Within G₀W₀@r2SCAN (with r2SCAN's spin-orbit coupling added), monoclinic Sr4AsI5 [P2/m] is found to have a theoretical smallest direct gap from G0W0 with spin-orbit coupling of 3.24 eV and a theoretical G0W0+SOC direct–fundamental gap difference of 0.11 eV. Within G₀W₀@r2SCAN (with r2SCAN's spin-orbit coupling added), monoclinic SiTeS [P21/c] is found to have a theoretical smallest direct gap from G0W0 with spin-orbit coupling of 3.26 eV and a theoretical G0W0+SOC direct–fundamental gap difference of 0.00 eV.